Calculated properties

[DFT-r2SCAN] triclinic CrN9Ta17(100) slab (P1, No. 1): surface energy = 3.1 J/m2
[DFT-r2SCAN] BaSrY2S5 (P21/m): density ρ = 3.95 g/cm³, energy relative to competing phases = 25 meV per atom, atomisation energy per atom = 5.44 eV atom⁻¹
[DFT-r2SCAN] tetragonal NScZr (I-4m2, No. 119): enthalpy of formation = -1.4 eV atom⁻¹
[r2SCAN+U+rVV10] MgCr(CO3)2 (C2): enthalpy of formation = -2.0 eV atom⁻¹
[DFT-HSE06] Cs2SrCdI6 (P21/c): calculated lowest direct bandgap = 3.46 eV
[r2SCAN+U] orthorhombic lithium chromium oxide (LiCrO2) (Cmc21, No. 36): density ρ = 4.23 g/cm³, energy relative to competing phases = 33 meV per atom
[r2SCAN+rVV10] rhombohedral BiInSe2(10-17) slab (R-3m, No. 166): work function = 4.1 eV
[r2SCAN+rVV10] orthorhombic Au2O5Ru (Imma, No. 74): mean atomic volume = 14 Å3/atom
[r2SCAN+rVV10] rhombohedral In3ScSe6 (R3m, No. 160): density ρ = 5.39 g/cm³, energy relative to competing phases = 25 meV per atom, atomisation energy per atom = 3.81 eV atom⁻¹
[DFT-r2SCAN] triclinic AlB3Ga2 (P-1, No. 2): enthalpy of formation = 0.1 eV atom⁻¹
[DFT-r2SCAN] orthorhombic Cu2Ge2RhSi2Ti2 (P212121, No. 19): energy relative to competing phases = 164 meV per atom, atomisation energy per atom = 4.79 eV atom⁻¹, D(EF) = 0.46 per eV per atom
[DFT-r2SCAN] orthorhombic calcium indate (CaIn2O4) (Cmcm, No. 63): enthalpy of formation = -2.2 eV atom⁻¹
[DFT-r2SCAN] monoclinic CoHfLaSi (P21/m, No. 11): largest site-resolved magnetic moment = 0.89 Bohr magnetons, Js = 0.14 T, magnitude of the spin polarisation P at the Fermi energy = 8 %
[DFT-PBEsol] monoclinic CCoLu (P21/c, No. 14): bulk modulus B = 155 GPa
[r2SCAN+U] monoclinic lithium cuprate (Li2CuO2) (C2/m, No. 12): density ρ = 4.00 g/cm³, energy relative to competing phases = 27 meV per atom; vs experimental value: Li2CuO2 (Immm): density = 3.68 g/cm³ (single crystal, X-ray diffraction)
[r2SCAN+rVV10] Mn2CrSbS6 (Imma) (remark: the magnetic order is undecided): largest site-resolved magnetic moment = 4.08 Bohr magnetons, Js = 0.39 T, magnitude of the spin polarisation P at the Fermi energy = 70 %, min(E_non-FM) − EFM = -12 meV per magnetic atom